{"formula": "Cu3Au-type Ir3V", "case": "Mn dopant on an Ir site, site fraction 1/24", "xc": "vdW-DF-cx", "remark": "doubtful: it includes the strain energy of another functional's geometry", "energy of substitution [eV]": 0.4}
{"formula": "MoTiC", "sg": "R3m", "case": "N dopant on a C site (site 2 of 2), site fraction 1/8", "xc": "MS-PBEl", "remark": "doubtful: it includes the strain energy of another functional's geometry", "energy of substitution [eV]": -1.0}
{"formula": "Zn5HgSe3Te3", "sg": "Cm", "case": "Cl dopant on a Te site (site 2 of 3), site fraction 1/9", "xc": "DFT (PBEsol)", "remark": "doubtful", "energy of substitution [eV]": 0.2}
{"formula": "UCaLiF8", "sg": "I-4", "case": "Ti dopant on a U site, site fraction 1/4", "xc": "hybrid DFT (HSE06)", "remark": "doubtful: it includes the strain energy of another functional's geometry", "energy of substitution [eV]": 6.1}
{"formula": "OsZrAs", "sg": "P31m", "case": "Al dopant on an As site (next to 6 Os and 3 Zr), site fraction 1/9", "xc": "rSCAN", "remark": "doubtful: it includes the strain energy of another functional's geometry", "energy of substitution [eV]": -0.9}
{"formula": "ScInO3", "sg": "R3", "case": "Cd substituting for In (site 1 of 2), 1 in 8", "xc": "r²SCAN+rVV10", "remark": "doubtful: it includes the strain energy of another functional's geometry", "energy of substitution [eV]": 3.5}
{"formula": "MoTa", "sg": "I4/mmm", "case": "Ti dopant on a Ta site (8-fold site), site fraction 1/16", "xc": "PET-OMAD-S (machine-learned potential)", "energy of substitution [eV]": 0.0}
{"formula": "Fe3Ge", "sg": "Fm-3m", "case": "Mn substituting for Ge, 1 in 8", "xc": "DFT (PBEsol)", "energy of substitution [eV]": 0.9}
{"formula": "Mg2SrI6", "case": "Br dopant on an I site (next to 2 Mg and 1 Sr) in a sheet, site fraction 1/18", "xc": "SCAN", "remark": "doubtful: it includes the strain energy of another functional's geometry", "energy of substitution [eV]": -0.6}
{"formula": "W2Mo7Pt3", "sg": "Pm", "case": "Hf substituting for W (site 2 of 2), 1 in 4", "xc": "DFT (PBEsol)", "energy of substitution [eV]": -0.6}
{"formula": "CsCl-type ruthenium monosilicide", "case": "Sb dopant on a Ru site, site fraction 1/16", "xc": "AM05", "remark": "doubtful: it includes the strain energy of another functional's geometry", "energy of substitution [eV]": 6.3}
{"formula": "Mg2Ga2Al3", "sg": "C2/m", "case": "In substituting for Ga, 1 in 8", "xc": "DFT (r2SCAN)", "energy of substitution [eV]": 0.6}
{"formula": "La4GeTe3", "sg": "Cmmm", "case": "Se dopant on a Te site (site 2 of 2), site fraction 1/12", "xc": "r²SCAN+SOC", "remark": "doubtful: it includes the strain energy of another functional's geometry", "energy of substitution [eV]": -0.8}
{"formula": "β-GaSe", "sg": "P63/mmc", "case": "Be substituting for Ga, 1 in 16", "xc": "rev-vdW-DF2", "energy of substitution [eV]": 0.5}
{"formula": "CrSbSe3 (chromium antimony triselenide)", "sg": "Pnma", "case": "Zn dopant on a Cr site, site fraction 1/8", "xc": "MACE-MPA-0 (machine-learned potential)", "energy of substitution [eV]": 0.4}
{"formula": "CoRuVSi3", "sg": "R3m", "case": "Pt dopant on a Ru site, site fraction 1/4", "xc": "DFT (r2SCAN)", "energy of substitution [eV]": -0.8}
{"formula": "PtCu3", "sg": "Pm-3m", "case": "Sn substituting for Pt, 1 in 8", "xc": "MS-PBEl", "remark": "doubtful: it includes the strain energy of another functional's geometry", "energy of substitution [eV]": 0.0}
{"formula": "SrIn2P2", "sg": "R-3m", "case": "Cd substituting for In, 1 in 14", "xc": "DFT-LDA", "remark": "doubtful: it includes the strain energy of another functional's geometry", "energy of substitution [eV]": 0.4}
{"formula": "CsBrF6 (caesium hexafluorobromate)", "sg": "R-3m", "case": "Te dopant on a Br site, site fraction 1/4", "xc": "PET-OMat-S (machine-learned potential)", "energy of substitution [eV]": -5.7}
{"formula": "Ga3Zn3Hf", "sg": "R-3m", "case": "Cd dopant on a Ga site, site fraction 1/12", "xc": "DFT (PBEsol)", "energy of substitution [eV]": 0.8}
{"formula": "L12 Cu3Au", "sg": "Pm-3m", "case": "Sc dopant on an Au site, site fraction 1/8", "xc": "SG4", "remark": "doubtful", "energy of substitution [eV]": -0.2}
{"formula": "In8Mg", "sg": "I4/mmm", "case": "Cu dopant on a Mg site, site fraction 1/4", "xc": "PET-MAD-S 1.6 (machine-learned potential)", "remark": "doubtful: it relaxed to a cell whose proportions differ from the given one's by over 8%", "energy of substitution [eV]": 1.0}
{"formula": "Bi2Se3O10", "sg": "C2/c", "case": "In substituting for Se (4-fold site), 1 in 6", "xc": "DFT (r2SCAN)", "energy of substitution [eV]": 1.4}
{"formula": "Ge6Si3C", "sg": "Cm", "case": "Bi dopant on a Ge site (site 3 of 6), site fraction 1/18", "xc": "hybrid DFT (HSE06)", "energy of substitution [eV]": 2.0}